First-principles data

Formula; Symmetry; System; Method; Remark; Result; observed
zinc-blende CdSe; -; under 8 GPa pressure; PET-OMAD-S (machine-learned potential); without LO-TO splitting; highest zone-center phonon frequency 206 cm⁻¹; CdSe (zincblende, F-43m) at ambient pressure: zone-centre TO phonon = 169 cm⁻¹ (300 K)
KBe2BO3F2; R-3c; -; PBE+D3; -; energy relative to the R32 structure 0.010 meV/atom; -